DFT results

At the HSE level, a neutral In-on-Ti antisite in Hf2TiInN [P4/mmm] (30-atom cell) (remark: doubtful) shows a total spin moment m_s of the cell of 3 μB and a largest atomic spin magnetic moment of 0.540 μB.
At the r2SCAN+D3(BJ)-ATM level, substitutional Ga on the Zn site (site 2 of 3) in Mg3Cd2Zn3Se8 [#6] (1 out of 6) (remark: doubtful: the moment doesn't fit the electron count, so bands are partly filled on this k-mesh) shows a total spin moment m_s of the cell of 0.667 μB and a largest atomic spin magnetic moment of 0.171 μB.
At the mBJ level, substitutional As on the Se site in Zn2OSe [#122] (1 out of 8) shows a total spin moment m_s of the cell of 1 μB and a largest atomic spin magnetic moment of 0.338 μB.
At the r2SCAN+rVV10 level, substitutional P on the Se site (next to 1 Ca, 4 Mg and 1 Mn) in CaMg2MnSe4 [#69] (1 out of 16) shows a total spin moment m_s of the cell of 1 μB and a largest atomic spin magnetic moment of 4.457 μB.
According to DFT-LDA, a neutral vacant N site (next to 4 Ga) in InGa2N2As [#156] (calculated in a cell of 48 atoms) (remark: doubtful) has a total spin moment m_s of the cell of 0.000 μB and a largest atomic spin magnetic moment of 0.000 μB.
At the GGA-PBEsol level, Cr substituting for Mg in wurtzite MgSe [P63mc] (1 in 24) shows a total spin moment m_s of the cell of 4 μB and a largest atomic spin magnetic moment of 3.444 μB.
At the AM05 level, substitutional P on the O site (3-fold site) in YSeO3F [#14] (1 out of 12) shows a total spin moment m_s of the cell of 1 μB and a largest atomic spin magnetic moment of 0.349 μB.
According to r2SCAN+rVV10, substitutional Mg on the Ag site in Na2AgSbCl6 [#146] (1 out of 4) has a total spin moment m_s of the cell of 1 μB and a largest atomic spin magnetic moment of 0.149 μB.